Calculated properties

cubic perovskite ScRh$_3$B by r²SCAN+rVV10 → calculated density 8.91 g/cm^3, atomization energy per atom 6.39 eV atom⁻¹, density of states at the Fermi energy 0.67 per eV per atom